{"formula": "TaWMo₂Si₈", "sg": "Cmm2, #35", "case": "external pressure of 6 GPa", "xc": "DFT-PBEsol", "longest Si bond length in the first coordination shell [Å]": 2.629, "change in cell volume [%]": -2.618}
{"formula": "HfTi₃Si₂Ge₂", "sg": "Pm, #6", "case": "external pressure of 1.5 GPa", "xc": "DFT-PBEsol", "longest Si bond length in the first coordination shell [Å]": 2.907, "change in cell volume [%]": -0.994}
{"formula": "MnP-type NiSi", "case": "external pressure of 5 GPa", "xc": "DFT-PBEsol", "longest Si bond length in the first coordination shell [Å]": 2.636, "change in cell volume [%]": -2.578}
{"formula": "Ni₄SiGe₃", "sg": "Pm, #6", "case": "(100) in-plane biaxial strain of -0.8%", "xc": "DFT-PBEsol", "longest Si bond length in the first coordination shell [Å]": 2.416, "relative change in the (100) interplanar spacing [%]": 1.028}
{"formula": "GeSi₃C₃Sn", "sg": "Pm, #6", "case": "+1.5% strain applied along the [001] axis", "xc": "DFT-r2SCAN", "longest Si bond length in the first coordination shell [Å]": 2.050, "avg. transverse strain ε_T [%]": -0.300}
{"formula": "SnSiO₄", "sg": "Cc, #9", "case": "-1.5% strain applied along the [100] axis", "xc": "DFT-PBE", "longest Si bond length in the first coordination shell [Å]": 1.639, "avg. transverse strain ε_T [%]": 0.789}
{"formula": "CoNi₃Si₈", "sg": "Pmmm, #47", "xc": "DFT (LDA)", "remark": "doubtful: the result may have an error that comes from the set-up or the analysis", "longest Si bond length in the first coordination shell [Å]": 2.687}
{"formula": "Si3CO8", "sg": "C2/m", "case": "at 4 GPa", "xc": "DFT-PBE", "longest Si bond length in the first coordination shell [Å]": 1.913, "change in cell volume [%]": -2.634}
{"formula": "GeSiO₄", "sg": "Pc, #7", "case": "(001) in-plane biaxial strain of +1.5%", "xc": "DFT (LDA)", "longest Si bond length in the first coordination shell [Å]": 1.625, "relative change in the (001) interplanar spacing [%]": -0.294}
{"formula": "W₂MoSi₆", "sg": "Fmmm, #69", "case": "-0.8% strain applied along the [010] axis", "xc": "DFT-PBE", "longest Si bond length in the first coordination shell [Å]": 2.645, "avg. transverse strain ε_T [%]": 0.140}
{"formula": "MgSiO₃", "sg": "Cm, #8", "case": "external pressure of 10 GPa", "xc": "DFT-r2SCAN", "longest Si bond length in the first coordination shell [Å]": 1.821, "change in cell volume [%]": -9.849}
{"formula": "W3Ge2Si4", "sg": "Fmm2", "case": "-1.6% biaxial strain in the (010) plane", "xc": "DFT-r2SCAN", "longest Si bond length in the first coordination shell [Å]": 2.688, "relative change in the (010) interplanar spacing [%]": 0.550}
{"formula": "LaPtInSi2", "sg": "Pmm2", "xc": "DFT-PBE", "longest Si bond length in the first coordination shell [Å]": 2.737}
{"formula": "W3GeSi5", "sg": "Cm", "case": "+3.6% biaxial strain in the (001) plane", "xc": "DFT-PBEsol", "longest Si bond length in the first coordination shell [Å]": 2.761, "relative change in the (001) interplanar spacing [%]": -1.690}
{"formula": "PdNiSi₂", "sg": "P2₁/m, #11", "case": "(001) in-plane biaxial strain of -0.75%", "xc": "DFT-PBEsol", "longest Si bond length in the first coordination shell [Å]": 2.728, "relative change in the (001) interplanar spacing [%]": 0.566}
{"formula": "TaTi3Si4", "sg": "Pmmm", "case": "+1% uniaxial strain along [001]", "xc": "DFT-PBEsol", "longest Si bond length in the first coordination shell [Å]": 2.898, "avg. transverse strain ε_T [%]": -0.432}